Simulation summary

| Formula | System | Functional | Remark | Energy relative to the start at s = 0.11 Å [meV per 4-atom cell] | Energy relative to the start at s = 0.24 Å [meV per 4-atom cell] | Energy relative to the start at s = 0.34 Å [meV per 4-atom cell] | Energy relative to the start at s = 0.47 Å [meV per 4-atom cell] | Energy relative to the start at s = 0.56 Å [meV per 4-atom cell] |
|---|---|---|---|---|---|---|---|---|
| two-dimensional SnSe monolayer with the SnS-type lattice | at +4% strain along the zigzag axis with the other axis held, uniform polarization reversal at fixed lattice, s is the path length over all atoms | r²SCAN+rVV10 | not checked against measurements | 9.8 | 31.4 | 42.9 | 45.4 | 44.3 |